DFT results

Crystal & Symmetry & Functional & Result \\
\hline
BaCaInN & Cmcm & r2SCAN+rVV10 & mean Ba Bader volume 29.7 Å³; mean Ca Bader volume 15.0 Å³; mean In Bader volume 39.7 Å³; mean N Bader volume 21.4 Å³ \\
SnC2O4 & C2/c & r2SCAN+rVV10 & mean Sn Bader volume 23.6 Å³; mean C Bader volume 4.9 Å³; mean O Bader volume 15.0 Å³ \\